DFT results

Within LDA, orthorhombic CuO2 (space group Cmcm) is found to have a density of states within about 0.2 eV of the Fermi energy of 0.779 states/eV per atom.
Within GGA-PBEsol, LaLuN2 (space group P4/mmm) is found to have a density of states within about 0.2 eV of the Fermi energy of 0.121 states/eV per atom.
Within GGA-PBE, trigonal TiZrHfN3 (space group P3m1) (+1% (0001) biaxial strain) is found to have a density of states within about 0.2 eV of the Fermi energy of 0.346 states/eV per atom.
Within GGA-PBE, rhombohedral Mo2As2O (space group R-3m) (uniaxial strain ε = +1.5% along [0001]) is found to have a density of states within about 0.2 eV of the Fermi energy of 0.758 states/eV per atom.
Within WC+SOC, tetragonal ZrFe2Si2 (space group I4/mmm) is found to have a density of states within about 0.2 eV of the Fermi energy of 0.746 states/eV per atom.
Within r2SCAN+rVV10, monoclinic ordered Hf0.5Ti0.5N (space group C2/m) (+2.4% (001) biaxial strain) is found to have a density of states within about 0.2 eV of the Fermi energy of 0.429 states/eV per atom.
rhombohedral GeSiCSn (space group R3m) (uniaxial strain ε = -1% along [0001]) was studied in LDA, where its density of states within about 0.2 eV of the Fermi energy equals 0.027 states/eV per atom, its ΔE vs. the undeformed cell equals 1.291 meV atom⁻¹ and its uniaxial stress σ (positive in tension) equals -2.379 GPa.
rhombohedral MoLiN2 (space group R3m) (+2% (10-10) biaxial strain) was studied in GGA-PBEsol, where its density of states within about 0.2 eV of the Fermi energy equals 0.644 states/eV per atom and its Fermi velocity averaged over the Fermi surface equals 2.885 10⁵ m/s.
Within GGA-PBEsol, PbHgTe2 (space group P4/mmm) (remark: doubtful) is found to have a density of states within about 0.2 eV of the Fermi energy of 0.504 states/eV per atom and a Fermi velocity averaged over the Fermi surface of 5.002 10⁵ m/s.
Within GGA-PBEsol, cubic FeSi (space group Fm-3m) (remark: not the ground state) is found to have a density of states within about 0.2 eV of the Fermi energy of 1.469 states/eV per atom, a Fermi velocity averaged over the Fermi surface of 2.516 10⁵ m/s, a spin polarisation near the Fermi level of -62.07 % and a maximum site-projected spin moment of 1.349 μ_B.
tetragonal TaVO4 (space group I-4m2) (-3% (110) biaxial strain) was studied in GGA-PBE, where its density of states within about 0.2 eV of the Fermi energy equals 0.521 states/eV per atom, its spin polarisation near the Fermi level equals 91.31 % and its maximum site-projected spin moment equals 1.420 μ_B.
tetragonal Co2GdSi2 (space group I4/mmm) (uniaxial strain ε = +2.4% along [001]) was studied in GGA-PBE, where its density of states within about 0.2 eV of the Fermi energy equals 0.552 states/eV per atom, its spin polarisation near the Fermi level equals 4.93 %, its maximum site-projected spin moment equals 6.797 μ_B, its ΔE vs. the undeformed cell equals 3.928 meV atom⁻¹ and its uniaxial stress σ (positive in tension) equals 3.684 GPa.